The band of the C-C stretch of CH3 bonded to C (mixed with the rock of CH3 bonded to C; the higher in wavenumber of 2 such; one mode per cell) at the reacting site before the step O-Hf(NEtMe)(OH)2* + H2O → O-Hf(OH)3* + HNEtMe (earlier: Hf(NEtMe)4 binds at O-H and loses NEtMe as HNEtMe, then H2O replaces the grafted group's NEtMe with OH, releasing HNEtMe (twice)) on alpha-cristobalite SiO2 (101) surface carrying 4.9 × 10¹⁴ single silanols/cm² (1.6 nm² supercell) was studied in rev-vdW-DF2, where its mean length of the bonds involved in the stretch equals 1.531 Å.